formula & system & method & remark & result \\
\hline
In4 cluster on freestanding monolayer MoS2 with one in 16 top S atoms missing & most stable configuration found, no reaction with the surface & rev-vdW-DF2 & the same calculation in r2SCAN+rVV10 missed its lab check; the flat form isn't level & binding energy per atom against free atoms (positive if bound) 2.21 eV \\
supported Pt_2 cluster on a single layer of WS2 & most stable configuration found, no reaction with the surface & rev-vdW-DF2 & the same calculation in r2SCAN+rVV10 missed its lab check; the program warned about an electronic state & binding energy per atom against free atoms (positive if bound) 3.05 eV \\
2-atom Sn cluster on the bare, p(2×2)-reconstructed Si(100) surface with buckled dimers & most stable configuration found, no reaction with the surface & PBEsol & the same calculation in r2SCAN+rVV10 missed its lab check; the program warned about an electronic state & binding energy per atom against free atoms (positive if bound) 3.77 eV \\
a 3-atom Sn cluster on Cu(111) & lowest form found, unreacted with the surface & PBEsol & the same calculation in r2SCAN+rVV10 missed its lab check; the program warned about an electronic state & binding energy per atom against free atoms (positive if bound) 4.01 eV \\
supported Sn_4 cluster on bare TiN(111), Ti-terminated & most stable configuration found, no reaction with the surface & RPBE & the same calculation in r2SCAN+rVV10 missed its lab check; the slab's magnetism may be an artefact & binding energy per atom against free atoms (positive if bound) 3.97 eV; energy to split into adsorbed clusters of 2 and 2 atoms 0.02 eV \\
Nb4 cluster on W(110) & most stable configuration found, no reaction with the surface & PBEsol & the same calculation in r2SCAN+rVV10 missed its lab check; the program warned about an electronic state & binding energy per atom against free atoms (positive if bound) 7.59 eV \\
a 6-atom Pt cluster on bare MgO(100) & lowest form found, unreacted with the surface & rev-vdW-DF2 & the same calculation in r2SCAN+rVV10 missed its lab check; the program warned about an electronic state & binding energy per atom against free atoms (positive if bound) 4.11 eV \\
a 4-atom Sn cluster on graphene & lowest form found, unreacted with the surface & PBEsol & the same calculation in r2SCAN+rVV10 missed its lab check; the program warned about an electronic state & binding energy per atom against free atoms (positive if bound) 2.56 eV \\
2-atom copper cluster adsorbed on the α-cristobalite SiO2(101) surface bearing 2.4 trimethylsiloxy and 2.4 OH groups per nm² & most stable configuration found, no reaction with the surface & HSE06+D3(BJ)//r²SCAN+rVV10 & the same calculation in r2SCAN+rVV10 missed its lab check; may include a change of the surface itself; an atom lies within the surface & binding energy per atom against free atoms (positive if bound) 1.59 eV \\
Nb_2/h-BN monolayer & most stable configuration found, no reaction with the surface & rev-vdW-DF2 & the same calculation in r2SCAN+rVV10 missed its lab check; the program warned about an electronic state & binding energy per atom against free atoms (positive if bound) 3.22 eV \\
a 2-atom Pt cluster on bare wurtzite ZnO(10-10) & lowest form found, unreacted with the surface & PBEsol & the same calculation in r2SCAN+rVV10 missed its lab check; the program warned about an electronic state & binding energy per atom against free atoms (positive if bound) 3.77 eV \\
2-atom manganese nucleus on the clean monoclinic HfO2(-111) surface & most stable configuration found, no reaction with the surface & r²SCAN+rVV10 & this method missed its lab check & binding energy per atom against free atoms (positive if bound) 1.82 eV \\
Co_2 adsorbed on Si0.5Ge0.5(100)-(2×1) with two H atoms per surface dimer, one at each end & lowest energy found, reactions with the surface allowed & r²SCAN+rVV10 & this method missed its lab check; it reacts with the surface, and a lower structure may well be missing & binding energy per atom against free atoms (positive if bound) 3.35 eV \\
4-atom platinum cluster on the bare (0001) face of β-Si3N4 & most stable configuration found, no reaction with the surface & PBEsol & the same calculation in r2SCAN+rVV10 missed its lab check; the program warned about an electronic state; the surface is metastable, as it has a lower form & binding energy per atom against free atoms (positive if bound) 6.01 eV \\
Pt_4 on tetragonal W2N (β-Mo2N type), clean (001) surface & most stable configuration found, no reaction with the surface & PBEsol & the same calculation in r2SCAN+rVV10 missed its lab check; rests on an intact structure that is metastable against reacting with the surface; the program warned about an electronic state; the surface is metastable, as it has a lower form & binding energy per atom against free atoms (positive if bound) 6.65 eV \\
2-atom Pt cluster on the bare, p(2×2)-reconstructed Ge(100) surface with buckled dimers & lowest energy found, reactions with the surface allowed & HSE06+D3(BJ)//r²SCAN+rVV10 & the same calculation in r2SCAN+rVV10 missed its lab check; may include a change of the surface itself; it reacts with the surface, and a lower structure may well be missing; the program warned about an electronic state & binding energy per atom against free atoms (positive if bound) 5.32 eV \\
a 4-atom Ni cluster on bare AlN(10-10) & lowest form found, unreacted with the surface & rev-vdW-DF2 & the same calculation in r2SCAN+rVV10 missed its lab check; the program warned about an electronic state & binding energy per atom against free atoms (positive if bound) 3.71 eV \\